DFT results

1. monoclinic Fe$_{2}$PtNi(010) surface (C2/m, monoclinic), 8.0 Å thick: PBE net magnetic moment 1.71 μB per atom
2. trigonal ordered Cd$_{0.5}$Hg$_{0.5}$S$_{0.5}$Se$_{0.5}$(11-20) surface (P3m1, trigonal), 4.2 Å thick: r²SCAN electron affinity 3.90 eV
3. MnP-type NiSi (Pnma), (001) surface, 8.3 Å film: PBE calculated band gap 0.00 eV [experimental value: bulk NiSi (Pnma): band gap 0 eV (metallic, no gap)]
4. Sb2SeTe2 (R-3m), sheet, 1 layer: LDA (remark: doubtful) ionization potential 5.11 eV
5. trigonal ordered Mg$_{0.5}$Zn$_{0.5}$O (P3m1, trigonal), neutral Zn vacancy, 36-atom simulation cell: LDA net spin moment of the cell 2 μB, largest spin moment on one atom 0.332 μB
6. TiN(001) surface, 4.2 Å thick: PET-MAD-S 1.6 (machine-learned potential) surface energy 1.52 J/m²
7. monoclinic BiSb$_{3}$Se$_{6}$ (Cm, monoclinic), Si atom occupying a Sb lattice site (site 1 of 3), substituted fraction x = 1/9: r²SCAN (remark: doubtful: it includes the strain energy of another functional's geometry) substitution energy 0.79 eV
8. monoclinic IrPtNi$_{2}$Si$_{4}$ (Pm, monoclinic): MACE-MPA-0 (machine-learned potential) formation energy -0.60 eV per atom
9. monoclinic YNbO$_{4}$ (P2/c, monoclinic), neutral Y on the Nb site, 24-atom simulation cell: PBEsol mean outward shift of the defect site's first shell of neighbours 0.247 Å, largest shift of a host atom 0.348 Å
10. orthorhombic NiZnAs$_{2}$Te$_{2}$(100) surface (Pmn2$_{1}$, orthorhombic), 6.5 Å thick: PBEsol mean distance to the nearest neighbour 2.416 Å, distance between the film's outermost nuclei 4.696 Å, shortest distance between two atoms 2.282 Å
11. BiSbSeSTe, two-dimensional (2D) nanosheet: r²SCAN electron affinity 4.72 eV
12. orthorhombic YInSc$_{4}$Ga$_{2}$N$_{8}$ (C222, orthorhombic): PBE energy of mixing from YSc2GaN4 and InSc2GaN4 in the I-4m2 structure -2.808 meV/atom, hole mass (harmonic mean over directions) 0.343 m_e
13. ZnO(10-10) surface, 11.2 Å thick: HSE06@PBE calculated band gap 2.57 eV [experimental value: bulk ZnO (hexagonal, P63mc): band gap 3.3 eV]
14. 15R-SiC (R3m, rhombohedral), neutral C vacancy (site 1 of 5), supercell of 40 atoms, under carbon-rich conditions: SevenNet-0 (machine-learned potential) formation energy 3.05 eV
15. orthorhombic GeSc$_{2}$Se$_{2}$Te$_{2}$(100) surface (Imm2, orthorhombic), 8.4 Å thick: PBEsol surface energy 0.32 J/m²
16. trigonal TiTaTe$_{4}$ (P-3m1, trigonal), neutral Te vacancy (next to 3 Ti), 24-atom simulation cell: vdW-DF-C09 density of states within about 0.4 eV of the Fermi level 0.688 states/eV per atom